First-principles data

Within PBEsol (partly with r²SCAN force constants) + T-matrix and Boltzmann transport, Pb_Al in wurtzite aluminium nitride in P63mc, #186 (1E20 defects/cc, defect charge +1, free-carrier scattering off) (remark: the same calculation in r2SCAN missed its lab check on dopants that give free carriers; the defect's scattering is probably a little low; from a small supercell, whose images affect the defect strongly) is found to have a lattice thermal conductivity perpendicular to the c axis at room temperature of 105 W/m·K and a κph(300 K) along c of 111 W/m·K.
Within PBEsol (partly with r²SCAN force constants) + T-matrix and Boltzmann transport, Fe on In's site in ZnInGaO4 in R3m (ordered model, charge +2, 3 unpaired electrons, no free-carrier scattering, 1e20 defects/cm³, 300 K, relaxation-time approximation) (remark: the same calculation in r2SCAN missed its lab check on dopants that give free carriers; the defect's scattering is probably a little low; leaves out scattering by the defect's spin or reorientation; the change in the bonds probably reaches beyond the atoms calculated; the real, disordered material conducts heat much less well) is found to have an upper cutoff frequency for 50% of the cumulative phonon thermal conductivity of 1.3 THz and a phonon mean free path (MFP) at which cumulative κ reaches 50% of the total of 260 nm.
An O atom (bonded to C and Si, and to Hf of the surface) of intact adsorbed SiMe3(OEt) on amorphous HfO2 with a surface OH density of 6.7 nm⁻² (θ = 0.84 nm⁻²) was studied in r²SCAN ΔSCF on r²SCAN+rVV10 geometries (remark: not checked against measurements; one small patch, and a learned potential made the glass), where its core-level O 1s binding-energy shift (relative to O bonded to C and Si in gaseous SiMe3(OEt)) equals -0.23 eV, its initial-state part of the O 1s shift (relative to O bonded to C and Si in gaseous SiMe3(OEt)) equals 1.15 eV and its final-state (screening) part of the O 1s shift (relative to O bonded to C and Si in gaseous SiMe3(OEt)) equals -1.38 eV.
a supported Pd_5 cluster on bare TiN(100) (lowest-energy structure found, unreacted with the surface) was studied in r²SCAN+rVV10 (remark: this method missed its lab check; this method wrongly makes the bulk metal magnetic), where its energy per atom relative to the bulk metal equals 0.85 eV.
(tert-butyl)phosphine adsorbed on amorphous Si3N4 with surface densities of 4.3 NH2 and 4.3 NH per nm² (1.16 nm² surface unit cell) was studied in r²SCAN+rVV10 (remark: not checked against measurements; one patch of a glass that a learned potential made; the slab has a lower form), where its adsorption energy of the intact molecule, negative when bound equals -0.54 eV.
The reaction Si-N + NH3 → Si-NH2 + H-N of one molecule with one Si-N bond in hydrogenated amorphous silicon nitride (SiN:H) with 20% H (modelled as Si44N62H26) (at one 1.78 Å bond picked for a low transition state, with the attacked Si bonded to 1 H and 3 N, and the leaving N to 3 Si at angles of 107° and 120° to the bond) was studied in r²SCAN on r²SCAN+rVV10 geometries (remark: not checked against measurements; the glass is a bond-switching model), where its initial-state energy (molecule next to the bond) referenced to the free gas and the bare glass equals 0.59 eV.
Within r²SCAN, an In atom (bonded to 5 O; 3.34 Å from the defect) at interstitial H (charge -1; as H on metal; nearest metals In at 1.8 Å, Ga at 1.9 Å, Ga at 3.2 Å, In at 3.3 Å and Ga at 3.7 Å) in a-InGaO (In:Ga = 1:2) (remark: not checked against measurements; a learned potential made the glass; usually not the lowest form at this charge; without the cell's charged background, about 0.2 eV higher per unit of positive charge; with the core hole its sign may differ) is found to have an initial-state contribution to the In 1s binding energy shift from the average over In atoms in the defect-free film of -0.23 eV and an In 1s binding energy shift without final-state effects, relative to the same atom in the absence of the defect of -0.04 eV.
Within optB88-vdW//rev-vdW-DF2, SiH4* dissociation to SiH3* + H* on Cl/Rh(111) with 4.0 Cl atoms/nm² (1.01 nm² surface supercell) (remark: the same calculation in rev-vdW-DF2 missed its lab check on clean surfaces' barriers; any barrier to entering the layer is left out; no saddle was found on the path; further bonds break past the saddle) is found to have an E_max(proposed path) − E(gas-phase reactant) of -0.46 eV.